Computed values

Formula	Case	Method	Remark	Result
substrate-free ZrO$_{2}$ film with a thickness of 16 cation layers, cut parallel to the (101) plane of the polar Pca21 crystal	bulk polarization along c, pristine surfaces, named by the polarization of the unrelaxed slab	r²SCAN+rVV10	not checked against measurements; the film left that phase as it relaxed, and what it became depends on the search	mean bond length in cation layer 1 (counted from the polarization's positive face) 2.081 Å; mean bond length in cation layer 2 (counted from the polarization's positive face) 2.105 Å; mean bond length in cation layer 3 (counted from the polarization's positive face) 2.144 Å; mean bond length in cation layer 4 (counted from the polarization's positive face) 2.140 Å; mean bond length in cation layer 5 (counted from the polarization's positive face) 2.154 Å; mean bond length in cation layer 6 (counted from the polarization's positive face) 2.150 Å
M-phase (P21/c) HfO$_{2}$ (101) film with 8 layers of metal ions and vacuum on both sides	unpassivated	r²SCAN+rVV10	not checked against measurements	mean bond length in cation layer 1 (counted from the surface, mean of both faces) 2.021 Å; mean bond length in cation layer 2 (counted from the surface, mean of both faces) 2.106 Å; mean bond length in cation layer 3 (counted from the surface, mean of both faces) 2.122 Å; mean bond length in cation layer 4 (counted from the surface, mean of both faces) 2.124 Å
a free-standing (001) film of 2 cation layers cut from tetragonal (P42/nmc) Hf0.5Zr0.5O2	indexed on a 3.6 × 3.6 × 5.2 Å cell, Hf and Zr in alternate planes, in-plane lattice relaxed, with areas as cut, bare, held to its symmetry	r²SCAN+rVV10	not checked against measurements; keeps its phase only while its symmetry is held	mean bond length in cation layer 1 (counted from the surface, mean of both faces) 2.049 Å
a free-standing (001) film of 12 cation layers cut from rutile (P42/mnm) TiO2	bare	r²SCAN+rVV10	not checked against measurements	mean bond length in cation layer 1 (counted from the surface, mean of both faces) 1.820 Å; mean bond length in cation layer 2 (counted from the surface, mean of both faces) 1.927 Å; mean bond length in cation layer 3 (counted from the surface, mean of both faces) 1.922 Å; mean bond length in cation layer 4 (counted from the surface, mean of both faces) 1.939 Å; mean bond length in cation layer 5 (counted from the surface, mean of both faces) 1.938 Å; mean bond length in cation layer 6 (counted from the surface, mean of both faces) 1.942 Å
a free-standing (100) film of 6 cation layers cut from β (C2/m) Ga2O3	indexed on a 12.2 × 3.0 × 5.8 Å cell, 2×1 cell, with 1 × (O replaced by 2 F) on each face per 35 Å² cell	r²SCAN+rVV10	not checked against measurements	mean bond length in cation layer 1 (counted from the surface, mean of both faces) 1.881 Å; mean bond length in cation layer 2 (counted from the surface, mean of both faces) 1.930 Å; mean bond length in cation layer 3 (counted from the surface, mean of both faces) 1.930 Å
free-standing rock-salt (Fm-3m) MgO(100) slab with 7 cation layers	3×3 in-plane supercell, unpassivated	r²SCAN+rVV10	not checked against measurements	mean bond length in cation layer 1 (counted from the surface, mean of both faces) 2.091 Å; mean bond length in cation layer 2 (counted from the surface, mean of both faces) 2.098 Å; mean bond length in cation layer 3 (counted from the surface, mean of both faces) 2.094 Å; mean bond length in cation layer 4 (counted from the surface, mean of both faces) 2.094 Å
(100)-cut slab of θ-Al$_{2}$O$_{3}$ (C2/m) with 6 cationic layers and vacuum on both sides	indexed on a 11.8 × 2.9 × 5.6 Å cell, 2×1 cell, with 1 × (O added as a peroxide) on each face per 33 Å² cell	r²SCAN+rVV10	not checked against measurements	mean bond length in cation layer 1 (counted from the surface, mean of both faces) 1.829 Å; mean bond length in cation layer 2 (counted from the surface, mean of both faces) 1.848 Å; mean bond length in cation layer 3 (counted from the surface, mean of both faces) 1.851 Å
a free-standing (01-11) film of 2 cation layers cut from hexagonal (P-3m1) La2O3	indexed on a 3.9 × 3.9 × 6.1 Å cell, bare	r²SCAN+rVV10	not checked against measurements	mean bond length in cation layer 1 (counted from the surface, mean of both faces) 2.399 Å